| formula | symmetry | system | method | remark | result |
|---|---|---|---|---|---|
| a-In–Ga–Zn–O with cation ratio In:Ga:Zn = 1:3:6 | - | O atom (bonded to 1 In, 1 Ga and 2 Zn; to 1 In, 1 Ga and 1 Zn without the defect; 3.00 Å from the defect) at an O vacancy holding one H (charge -1; as H on metal; the missing O was bonded to 2 In, 1 Ga and 1 Zn; nearest metals In at 2.0 Å, Zn at 2.0 Å, Ga at 2.5 Å, In at 2.6 Å and Zn at 3.1 Å) | HSE06 on r2SCAN geometries | such values missed their lab check; a learned potential made the glass; the structure isn't a minimum in HSE06; metals trap two of the electrons, and in HSE06 such forms are almost never as stable as charge +1; includes a lasting rearrangement of the glass | oxygen-17 quadrupolar coupling C_Q 2.99 MHz |
| amorphous indium gallium zinc oxide (In:Ga:Zn = 3:2:1 in atomic ratio) with interstitial oxygen | - | at a site where it rests at charge 0 as a peroxide ion, with O bonded to Ga at 1.94 Å, Ga at 2.00 Å, and O bonded to Zn at 1.97 Å, Zn at 2.35 Å | r²SCAN | a learned potential made the glass; not checked against measurements, and a related check on crystals missed; a single hole may be bound too weakly; one site in one model | (0/-) level's depth below the conduction band minimum 0.75 eV; (-/2-) level's depth below the conduction band minimum 0.72 eV; (0/-) level relative to the valence band maximum 0.66 eV; (-/2-) level relative to the valence band maximum 0.70 eV |
| bare TiN(100) slab | - | MoO2Cl2 adsorbed on a full inhibitor layer of pivalic acid (bound by tBuCOOH → C5H9O2* + ½ H2; 3.9 per nm²), 1.78 nm² cell | r2SCAN+rVV10 | not checked against measurements; the adsorbed precursor is ionized, so this holds only at about one per cell; the reference layer relaxed to a lower form | E_ads of the molecule (negative = bound) -0.66 eV |
| BN | F-43m | P on B's site | r²SCAN | - | N_unpaired (q = +2) 0.0; N_unpaired (q = +1) 1; N_unpaired (q = 0) 0.0; μ_P in the PAW sphere at defect charge state q = +1 0.18 μ_B |
| silicon (100)-(2×1) with a single fluorine on each dimer atom | - | etch step (*Ge)SiF3 + HF(g) → *GeH + SiF4(g) (HF breaking the last Si-Ge back bond; once the site has reacted with 2 F2; Ge in place of two of the site's Si neighbours), 1.18 nm² cell | r2SCAN+rVV10 | this method missed its lab check on barriers; a barrierless path may exist; a higher saddle may lie on the way; a lower path may exist; other bonds change too; the saddle covers only a later part of the step; the saddle covers only part of the step | reverse reaction barrier with the products still adsorbed 1.92 eV |
| gaseous GeH2(PH3) | - | name: dihydrido(phosphine)germanium | binary-encounter-Bethe (BEB) theory on Hartree-Fock orbitals with an ωB97M-V threshold | not checked against measurements | maximum total electron ionization cross section σ_max 9.83 Å²; electron energy at which the ionization cross section peaks 55 eV |
| the reaction TaF5* + AlH3* → AlH3F* + TaF4* on Al-terminated Al3Ta(110) | - | - | rev-vdW-DF2 | this method puts whole depositions too far uphill | reaction energy E_rxn, non-interacting separate adsorbates -0.15 eV |
| layered hexagonal phase of GaN containing calcium at 25% and silicon at 25% of the cation sites, constrained to stay flat | - | stress-free, one quasi-random Ga24Ca12Si12N48 cell | LDA | not checked against measurements | energy relative to the wurtzite phase 334.0 meV per formula unit |
| amorphous In-Ga-Zn oxide (In:Ga:Zn = 5:1:6) | - | H atom (of a hydroxyl; nearest O at 0.966 and 2.38 Å; its O has In at 2.16 Å (which has 6 O), Zn at 2.16 Å (5 O), Zn at 2.18 Å (5 O)) at interstitial H (charge +1; as a hydroxyl; nearest metals Zn at 2.6 Å, Zn at 2.6 Å, In at 2.6 Å, Zn at 2.8 Å and Zn at 2.8 Å) | r²SCAN | such values missed their lab check, which had only other elements; a learned potential made the glass; includes a lasting rearrangement of the glass | ²H QCC (C_Q) 0.302 MHz; quadrupolar asymmetry 0.04 |
| molybdenum | Im3̄m, no. 229 | bound vacancy–oxygen pair, vacancies in equilibrium, under 1 bar each of H2O and H2, if no compound forms | RPBE on rescaled r2SCAN geometries | not checked against measurements | log₁₀ solubility of O (O/host atomic ratio) at 100 °C -37.4; log₁₀ solubility of O (O/host atomic ratio) at 400 °C -21.3; log₁₀ solubility of O (O/host atomic ratio) at 800 °C -13.6 |
| the reaction SiOC(CH3)(CHC(CH3)(O))* → acac* + Si* on Rh(111) | - | acac: acetylacetonate | harmonic transition-state theory on optB88-vdW//rev-vdW-DF2 | the same calculation in rev-vdW-DF2 missed its lab check on barriers | log10 k_fwd (s⁻¹) at 200 °C 5.8; log10 k_fwd (s⁻¹) at 300 °C 7.1; log10 k_fwd (s⁻¹) at 400 °C 8.1; log10 of the reverse rate constant in s⁻¹ at 300 °C, per site at unit coverages 9.6 |
| monoclinic hafnia | P2₁/c, no. 14 | Cuᵢ defect, net spin 1 μB at charge +2 and 0 μB at charge +1 | r²SCAN | one vibration describes it poorly; such barriers missed their lab check, and real ones can be far lower | classical electron capture barrier at charge +2 from the configuration coordinate diagram 1.64 eV; Marcus barrier height for electron trapping at the defect with charge +2 0.30 eV |